Calculated properties

PBE0 predicts that B4 Ba4 Ca1 O28 Si8 Zn1 (space group #8) has a calculated lowest direct bandgap of 7.21 eV, a mass density of 3.77 g cm⁻³ and an energy relative to competing phases of 8 meV atom⁻¹.